First-principles data

Au substituting for Pt in Cs3PtH5 (P4/mbm) (1 in 4) was studied in SevenNet-0+D3(BJ) (machine-learned potential), where its ΔE_sub equals 1.35 eV.

ordered NaSe₀.₂₅S₀.₇₅ (P3m1, #156) was studied in mTASK, where its average electron effective mass equals 0.72 m₀.

Sc4Pd2AgGa (R-3m) was studied in DFT (r2SCAN), where its a equals 4.719 Å and its unit-cell parameter c equals 23.24 Å.

the Mn₂Rh₆B(111) surface (Fm3̄m, #225) (4.5 Å film) was studied in hybrid DFT (HSE06), where its D(E) averaged from about 0.2 eV below to about 0.2 eV above E_F equals 0.476 states/eV per atom, its spin polarization near the Fermi level equals -17.70 % and its largest local spin magnetic moment μ_spin equals 4.462 μ_B.

Sn substituting for Al (5-fold site) in BaAuAl6 (P4/mmm) (1 in 24) was studied in hybrid DFT (HSE06), where its ΔE_sub equals -0.14 eV.

The Sb(Sn) defect in Pd₃Sn₂S₂ (I2₁3, #199) (1 in 8) was studied in DFT (r2SCAN) (remark: doubtful: the cells may differ in a second way, such as a distortion that only some of them made, so their differences needn't come from the stated change), where its a equals 8.262 Å, its average distance from the dopant site to its 3 nearest neighbors equals 2.718 Å and its change in average atomic volume equals 1.351 %.

The V(Ag)× defect in Ba₂AgZn₄Ge₃ (P4̄m2, #115) (40-atom cell, from the pure elements) was studied in r²SCAN+SOC (remark: doubtful: it includes the strain energy of another functional's geometry), where its formation energy E_f equals 0.05 eV.

The (100) surface of SrLaNiO4 (I4mm) (9.5 Å film) was studied in optPBE-vdW, where its calculated energy band gap equals 0.00 eV.